cubic ordered Ba$_{0.5}$Sr$_{0.5}$Hf$_{0.5}$Ti$_{0.5}$O$_{3}$ in F$\bar{4}$3m, #216 / SevenNet-l3i5 (machine-learned potential) / VRH shear modulus G 93.64 GPa / VRH-averaged elastic modulus E 235.6 GPa / frequency of the highest optical mode at Γ in the computed cell 787.7 cm⁻¹ / ν (Hill average) 0.258 / v$_{L}$ (polycrystal) 6.551 km/s / polycrystalline shear wave velocity 3.741 km/s
α-stannous oxide, free-standing 2D crystal, 1-layer-thick film / rev-vdW-DF2 / ⟨d$_{NN}$⟩ 2.244 Å / distance between the outermost atomic planes 2.373 Å / a-axis lattice constant 3.810 Å